Q: What does GGA-PBE give for a WMoGeSi3(110) slab [P4mm] (slab thickness = 6.9 Å)?
A: The density of states within about 0.2 eV of the Fermi energy is 0.679 states/eV per atom.

Task: estimate the LDA result for a Na2LiSn(10-10) slab [P63/mmc] (slab thickness = 13.0 Å).
Answer: density of states within about 0.2 eV of the Fermi energy 0.549 states/eV per atom